1. free-standing Hf$_{0.5}$Zr$_{0.5}$O$_{2}$ slab (parent phase: polar orthorhombic Pca21, orientation: (011), cation layers: 8), polar axis c, Hf and Zr in alternate planes, in-plane lattice relaxed, with areas as cut, with 1 × (OH⁻ added on the positive face and H⁺ added on the negative face) per 37 Å² cell: one-shot HSE06 on r2SCAN+rVV10 orbitals and geometries (remark: not checked against measurements) γ$_{surf}$ (mean of both faces, relative to the crystal and free H2O at 0 K) 1.1 J m-2, energy measured from the monoclinic (P21/c) bulk and a reservoir of free H$_{2}$O at 0 K 373.3 meV per cation, bulk energy of the parent phase with respect to monoclinic P21/c bulk 66.1 meV per cation
2. bare Si(111), with adatoms and rest atoms (2×2), surface Si atom (bonded to 3 Si, and to Cl of the adsorbate; 1.2 Å below the adsorbate-free surface's top heavy atom) beside reacted HfCl4 (split into Cl3Hf (on Si) and Cl (on Si)), coverage 0.65 per nm²: r2SCAN on r2SCAN+rVV10 geometries (remark: the real surface's full reconstruction is left out; other products may be lower) Si Bader charge (ground state) 0.56 e, Bader charge of Si with the core hole (hole charge included) -0.64 e